Simulation summary

The reaction O-H* + Si2Cl6 → O-Si(SiCl3)Cl2* + HCl (first ligand exchange; SiCl3 = trichlorosilyl) on hydroxylated bixbyite In₂O₃(111) surface with a bridging OH density of 3.4 nm⁻² (A = 1.78 nm² per surface cell) was studied in RPBE//r2SCAN+rVV10 (remark: r2SCAN+rVV10 missed its lab check on barriers; other bonds change too), where its Ea from the adsorbed state equals 0.64 eV, its ETS − E(separated reactants) equals 0.83 eV and its overall energy barrier including desorption (largest rise from any state to a later one) equals 0.83 eV. the gas-phase reaction WF2Cl4 → WFCl4 + F was studied in a collision-limit estimate on CCSD(T)//PBE0-D3(BJ) (remark: not checked against measurements), where its log10 of the upper limit to the high-pressure-limit rate constant (s⁻¹) at 200 °C equals -23.3, its log10 of the upper limit to the high-pressure-limit rate constant (s⁻¹) at 300 °C equals -16.0 and its log10 of the upper limit to the high-pressure-limit rate constant (s⁻¹) at 400 °C equals -11.0. Within RPBE//r2SCAN+rVV10, the reaction MoF6 → MoF5* + F* (dissociative adsorption) on clean tungsten (110) surface (A = 1.13 nm² per surface cell) (remark: not checked against measurements) is found to have an energy change from the separated reactants to the product, at the best site located of -2.97 eV. the reaction AlHI2* → AlI2* + H* on NiAl(110) was studied in non-spin-polarized r2SCAN+rVV10//rev-vdW-DF2 (remark: the same calculation in rev-vdW-DF2 missed its lab check; these minima needn't be the lowest), where its forward activation energy from the local minimum immediately preceding the transition state equals 0.070 eV and its reverse barrier height measured from the first local minimum past the saddle point equals 0.154 eV. P on O's site in beta-Ga2O3 (space group C2/m) (threefold (two tetrahedral Ga neighbors) O site, charge -1, P relaxed off the site) was studied in PBEsol, where its minimum principal value of the onsite force-constant tensor Φii of the phosphorus atom equals 11.2 eV/Å², its on-site IFC of P (intermediate axis) equals 18.7 eV/Å² and its on-site IFC of P (stiffest axis) equals 25.1 eV/Å². surface decomposition of SiH₃CH₃* to SiH₂CH₃* + H* on the Si termination of CoSi₂(111) was studied in harmonic transition-state theory on RPBE//rev-vdW-DF2, where its common logarithm of the rate constant of the back reaction in s⁻¹ per site, at 300 °C and unit coverages equals 2.2 and its log10 of the reactive uptake coefficient per gas-surface collision at T = 300 °C equals -8.8. a single Mo adatom on Cu(100) with Mg in a quarter of its top layer was studied in r2SCAN+rVV10 (remark: this method missed its lab check on metal adatoms; the added element's arrangement is assumed; one such structure, met by chance), where its E_ads relative to the isolated atom, incorporated or surface-restructured configuration equals -3.041 eV. gaseous BOBr⁺ (doublet, cation of: bromooxoboron) was studied in ωB97X-D3(BJ), where its zero point energy (ZPE) equals 0.162 eV. Within PBEsol, the asymmetric 35.4° grain boundary (1 -4 1)/(-11 -4 5) (Σ27) in CsCl-type OsAl (remark: not checked against measurements) is found to have a grain boundary energy of 1.71 J/m2. Within ωB97X-D3(BJ), the TS for the gas-phase reaction of HN(CH₃)₂ with cyclo[NHSiH₂NHSiH₂] to give CH₃N(CH₃)SiH₂NHSiH₂NH₂ (singlet path; second reactant: a molecular model of a silazane ring of two Si; surface modeled: silicon nitride) is found to have an abs(ν_imag) of 521 cm-1 and a sum of Hirshfeld charges on the atoms of the first reactant of 0.29 e. Within HSE06 on r2SCAN geometries, an O atom (bonded to 1 In, 1 Ga and 1 Zn; 3.53 Å from the defect) at an O vacancy (charge 0; the missing O was bonded to 1 Ga and 2 Zn; nearest metals Zn at 1.8 Å, Zn at 2.4 Å, Ga at 3.5 Å, Zn at 3.6 Å and Zn at 3.6 Å) in amorphous InGaZnO₄ (remark: such values missed their lab check; a learned potential made the glass; it may ionize in a larger cell; includes a lasting rearrangement of the glass) is found to have a nuclear quadrupole coupling constant C_Q of ¹⁷O of 5.28 MHz. Within r2SCAN, Al (space group Fm3̄m, no. 225) (under isotropic tensile stress) is found to have a stiffness of the softest long-wavelength acoustic mode at 10% mean linear strain of 4.6 GPa.